First-principles data

r2SCAN run on tetragonal Nb2CrMn5B2 (niobium chromium manganese boride) in P4/mbm finished: electrons per atom (filled shells, Nb 4d) = 4.3, band centre from the Fermi level (filled shells, Nb 4d) = -2.81 eV, electrons per atom (filled shells, Cr 3d) = 5.1, band centre from the Fermi level (filled shells, Cr 3d) = -2.68 eV, electrons per atom (filled shells, Mn 3d) = 5.8, band centre from the Fermi level (filled shells, Mn 3d) = -2.58 eV
r2SCAN run on monoclinic Fe-Co-Ir compound FeCo8Ir2 in C2/m finished: states at the Fermi level = 0.75 per eV per atom
r2SCAN run on trigonal Ag2ZrF8 (silver zirconium fluoride) in P-3m1 finished: largest spin moment within a sphere = 0.40 μB
r2SCAN run on monoclinic La-Ag-Sn compound La8AgSn2 in C2/m finished: mean Bader basin volume (La) = 31.1 Å³, mean Bader basin volume (Ag) = 35.6 Å³, mean Bader basin volume (Sn) = 41.4 Å³
r2SCAN+rVV10 run on triclinic C14H14Cl2CuN2 in P-1 finished: electrons per atom (filled shells, C 2p) = 2.8, band centre from the valence band top (filled shells, C 2p) = -4.87 eV, electrons per atom (filled shells, Cl 3p) = 5.6, band centre from the valence band top (filled shells, Cl 3p) = -1.59 eV
r2SCAN+U run on monoclinic NiMn(PO4)2 in P21/m finished: bulk over shear modulus = 1.29, longitudinal sound speed = 6.55 km/s, transverse sound speed = 4.05 km/s, mean sound speed = 4.47 km/s, Debye temperature = 605 K, minimum lattice thermal conductivity = 1.7 W/(m K)
r2SCAN run on tetragonal Ti2CrMn5B2 (titanium chromium manganese boride) in P4/mbm finished: electrons per atom (filled shells, B 2p) = 2.8, band centre from the Fermi level (filled shells, B 2p) = -3.87 eV
r2SCAN shifted to the HSE06 gap run on Pb4InSb3O13 in R3m finished: calculated onset above band gap = 0.61 eV, onset of direct absorption at 10 per μm = 3.94 eV, direct absorption at 589 nm = 0.00 per μm, efficiency of an ideal solar cell 0.5 μm thick by direct absorption = 4.7 %
r2SCAN+rVV10 run on tetragonal K2Sc2Sb2O in I4/mmm finished: colour CIELAB (L*) = 60, colour CIELAB (a*) = 5, colour CIELAB (b*) = -7, colour CIELAB (C*) = 9
r2SCAN shifted to the HSE06 gap run on GdIrH6 in R-3m finished: refractive index at 589 nm (across c) = 2.62, refractive index at 589 nm (along c) = 2.69
r2SCAN run on cubic Ta-Nb-Al compound Ta6NbAl in Pm-3 (remark: metallic, and in good metals electrons carry most of the heat) finished: bulk over shear modulus = 2.63, longitudinal sound speed = 4.54 km/s, transverse sound speed = 2.28 km/s, mean sound speed = 2.56 km/s, Debye temperature = 291 K, minimum lattice thermal conductivity = 0.74 W/(m K)
r2SCAN run on trigonal Yb-In-Ga compound Yb2In3Ga in P3m1 finished: states at the Fermi level = 0.30 per eV per atom
r2SCAN run on orthorhombic Zr-Zn-Al compound Zr3Zn2Al3 in Cmcm finished: resistivity times mean free path along worst axis = 29.4 ×10⁻¹⁶ Ω m²
HSE06 run on Rb2CoVS4 in Fddd finished: calculated band gap = 1.73 eV
r2SCAN run on SrNb3O7N in Cm finished: mean Bader charge (Sr) = 1.68 e, mean Bader charge (Nb) = 2.76 e, mean Bader charge (O) = -1.21 e, mean Bader charge (N) = -1.51 e
r2SCAN run on rhombohedral ZrNb3O6 (zirconium niobium oxide) in R-3 finished: energy of formation = -2.88 eV/atom
r2SCAN+U run on monoclinic Ca2Fe(BO3)2 in C2/m finished: largest spin moment within a sphere = 3.48 μB
r2SCAN run on orthorhombic BaCu2Zn2As3 (barium copper zinc arsenide) in Cmcm finished: volume = 19.8 Å³/atom
r2SCAN run on orthorhombic Ba-Mg-Ga compound Ba2MgGa2 in Immm finished: electrons per atom (filled shells, Ba 5p) = 6.0, band centre from the Fermi level (filled shells, Ba 5p) = -14.18 eV, electrons per atom (filled shells, Ga 4s) = 1.6, band centre from the Fermi level (filled shells, Ga 4s) = -5.70 eV, electrons per atom (filled shells, Ga 4p) = 3.1, band centre from the Fermi level (filled shells, Ga 4p) = -1.33 eV
r2SCAN with spin–orbit coupling run on tetragonal KTcF8 (potassium technetium fluoride) in P4/nmm finished: valence spin splitting = 0.00 meV, valence spin splitting coefficient α = 0.00 eV Å, conduction spin splitting = 0.00 meV, conduction spin splitting coefficient α = 0.00 eV Å
r2SCAN run on NiMnNp2S5 in Cmc21 finished: states at the Fermi level = 0.30 per eV per atom
r2SCAN run on orthorhombic Y-Pt-In-Sn compound Y3Pt3InSn2 in Amm2 finished: resistivity times mean free path along worst axis = 45.5 ×10⁻¹⁶ Ω m²
r2SCAN run on SrCu4Ag8 in I4/mmm finished: nearest neighbours (Cu–Cu) = 2.58 Å, nearest neighbours (Cu–Ag) = 2.66 Å, nearest neighbours (Ag–Ag) = 2.78 Å, nearest neighbours (Sr–Ag) = 3.23 Å
r2SCAN run on monoclinic Ba-Pt-Ga-Sn compound Ba2Pt2GaSn3 in Cm finished: mean interband ε2 from 800 to 2500 nm = 25
r2SCAN+rVV10 run on orthorhombic C8H5F6NO4S2 in Fdd2 finished: electrons per atom (filled shells, C 2p) = 2.5, band centre from the valence band top (filled shells, C 2p) = -4.50 eV, electrons per atom (filled shells, H 1s) = 0.7, band centre from the valence band top (filled shells, H 1s) = -4.88 eV, electrons per atom (filled shells, O 2p) = 4.7, band centre from the valence band top (filled shells, O 2p) = -3.77 eV
r2SCAN+rVV10 run on trigonal TlAgReCl6 (thallium silver rhenium chloride) in P-31c finished: volume = 28.1 Å³/atom
r2SCAN run on cubic Nb-Fe-Sn compound NbFe4Sn in F-43m finished: magnetisation = 1.23 T, spin polarisation at Fermi level = -14 %
r2SCAN run on trigonal LaIn(PO4)2 in P-3 finished: energy above hull = 57 meV/atom, cohesive energy = 5.70 eV/atom, density = 4.71 g/cm³
r2SCAN+U run on NaCr2Cl6 in C2/m finished: site moments (Cr) = 3.15 μB
r2SCAN shifted to the HSE06 gap run on Ca2RhSbO6 in P21/c finished: calculated onset above band gap = 0.20 eV, onset of direct absorption at 10 per μm = 3.22 eV, direct absorption at 589 nm = 0.00 per μm, efficiency of an ideal solar cell 0.5 μm thick by direct absorption = 7.8 %
r2SCAN run on Ti4Zn2O in Fd-3m finished: bulk modulus = 151 GPa
r2SCAN run on Y6RhPd2 in P21/c finished: electrons per atom (filled shells, Y 4d) = 1.9, band centre from the Fermi level (filled shells, Y 4d) = -1.75 eV, electrons per atom (filled shells, Rh 4d) = 8.4, band centre from the Fermi level (filled shells, Rh 4d) = -3.07 eV, electrons per atom (filled shells, Pd 4d) = 9.3, band centre from the Fermi level (filled shells, Pd 4d) = -3.60 eV